Computed values

Task: estimate the r²SCAN+rVV10 result for a surface Mo atom (bonded to 10 Mo, and to Cl and Ti of the adsorbate; 0.1 Å below the adsorbate-free surface's top heavy atom; one of 2 alike) beside intact adsorbed TiCl4 on bare Mo(110) slab (coverage 0.89 per nm²) (remark: partly dissociated, with a bond stretched by over 18%; at best metastable, as a reacted form is lower).
Answer: minimum Mo–Mo bond length 2.61 Å, longest Mo–Mo bond length 3.19 Å, r(Mo_surf–Cl_ads) 2.53 Å and r(Mo_surf–Ti_ads) 2.56 Å